Calculations on a C atom (bonded to 3 Si at 1.85 to 1.86 Å; 2.3 Å from the defect's centre; 3.9 Å into the 4H-SiC from the interface at the Si face (0001) of 4H-SiC) at a Si vacancy with added 2 H (charge 0; 3.0 Å into the 4H-SiC from the interface at the Si face (0001) of 4H-SiC) in a stack of 4H-SiC slab with SiO2-covered polar surfaces with HSE06 hybrid DFT (remark: one small model of the interface) yield an IAO partial charge on C in the ground state of -0.84 e.